Computed values

| compound | case | method | remark | result |
|---|---|---|---|---|
| interstitial O near the HfSiO₄/Si(001) interface | 0.5 Å into the Si from interface 2, the lower (001) face of Si against HfSiO4, bonded to 3 Si at charge +2, bonded to 2 Si at charge -2 | HSE06 | one site in one model; its depth differs with its charge | total spin moment in charge state +2 0.00 μ_B; shortest bond length of the O atom, to Si, charge state +2 1.801 angstrom; IAO atomic charge of O for the defect in charge state +2 -0.79 e |
| a Si vacancy near the interface of SiO2 on 4H-SiC(11-20) | 0.7 Å into the 4H-SiC from interface 1, at a site bonded to 3 C + 1 O | HSE06 | one site in one model | total spin moment in charge state -4 0.00 μ_B; smallest O-C spacing across the vacancy for defect charge -4 2.80 angstrom |
| near-interface V_Si at SiO₂/relaxed Si₀.₇₅Ge₀.₂₅(001) | 1.2 Å into the Si0.75Ge0.25 from interface 1, at a site bonded to 1 Ge + 1 O + 2 Si | HSE06 | one site in one model | total spin moment in charge state +2 0.00 μ_B; smallest O-Ge spacing across the vacancy for defect charge +2 2.09 angstrom |